Cs4Fe3I5O24 (P2) by r2SCAN+U (remark: the magnetic order is undecided) => net magnetization 0.00 Bohr magnetons per atom
CrAsS4 (P2/c) by PBE => net magnetization 0.00 Bohr magnetons per atom